DFT results

AlSc₂In (Pmmm) by PBEsol (remark: doubtful) → intrinsic resistivity at 300 K 27.6 uOhm cm
InB4N3P2 (Cm) by LDA → enthalpy of formation -0.54 eV atom⁻¹